Simulation summary

[r²SCAN] Na on top of ZnS(001): interface energy = -2.10 J/m^2
[r2SCAN+rVV10 with HSE06 band edges] CuInSe2(110) [I-42d]/CuI(110) [F-43m] interface: ΔEv (film relative to the substrate) = 0.0536 eV, ΔEc (film relative to the substrate) = -1.76 eV
[r²SCAN] NaTa6C6F2 (P-4m2): calculated bandgap energy = 0.00 eV
[r²SCAN] Ti3P (P4_2/n): net spin moment = 0.00 μB/atom
[r2SCAN+rVV10 with HSE06 band edges] Fm-3m LiF(100) on Pnma AlO2H(100): ΔEv (film relative to the substrate) = -1.25 eV, ΔEc (film relative to the substrate) = 2.75 eV
[dielectric-dependent PBE0] amorphous AlPO4/4H-SiC heterojunction (remark: a learned potential made the glass): calculated band gap of the dielectric = 9.06 eV
[r2SCAN+rVV10 with HSE06 band edges] SnS2(0001) [P-3m1]/Ca2SnO4(010) [Pbam] interface: ΔEv (film relative to the substrate) = -0.287 eV, ΔEc (film relative to the substrate) = -2.48 eV
[r2SCAN+rVV10] Mo(100) [Im-3m] on Pd3Sn(100) [Pm-3m]: ideal work of separation = 4.02 J/m^2, shortest film–substrate distance = 2.51 angstrom, ΔΦ (film relative to the substrate) = -0.988 eV
[r2SCAN+rVV10] Pnma NdGaO3(110) on P21 Te2O5(001): ideal work of separation = 1.85 J/m^2, shortest film–substrate distance = 1.94 angstrom, interface dipole potential = -0.319 eV
[HSE06 with spin–orbit coupling] Ge/MgSe on In0.3125Ga0.6875As(110) (remark: this method failed a lab check: barrier for electrons): ΔEc (second layer relative to the first layer) = 0.733 eV
[r2SCAN+rVV10 with HSE06 band edges] AgAlSe2(101) [I-42d]/TiO2(110) [P4_2/mnm] interface: ΔEv (film relative to the substrate) = 2.71 eV, ΔEc (film relative to the substrate) = 1.65 eV
[r2SCAN with HSE06 band edges] IrGe on Ge(001): φBn = 0.696 eV, φBp = -0.0432 eV